DFT results

| Crystal | Space group | Case | Theory | Remark | Result |
|---|---|---|---|---|---|
| GaAl2Sb3 | Imm2, no. 44 | +2% [010] uniaxial strain, lateral dimensions fixed | GGA-PBE | - | calculated band gap 0.52 eV |
| Fe2Co3Ni3 | P4mm | - | GGA-PBEsol | - | lattice constant a 3.487 Å; lattice constant c 6.959 Å; density 9.118 g/cm³; mean distance to the nearest neighbour 2.454 Å; shortest distance from Fe to its first shell of neighbours 2.442 Å; longest distance from Fe to its first shell of neighbours 2.484 Å |
| Mg2WGeO6 | R3, no. 146 | - | GGA-PBEsol | doubtful: it includes the strain energy of another functional's geometry | formation energy -2.22 eV/atom |
| TaNbC2 | P-6m2, no. 187 | -1.5% equibiaxial strain in (0001) | RPBE | - | calculated band gap 0.00 eV |